Calculated properties

## InGaZnO$_4$ (amorphous, quench rate = 270 K/ps), O atom (bonded to 2 In and 1 Zn at 1.95 to 2.13 Å), quenched structure 5, no defects
LAK on r2SCAN geometries results
remark: such values missed their lab check; a learned potential made the glass
oxygen-17 quadrupolar coupling C_Q: 4.82 MHz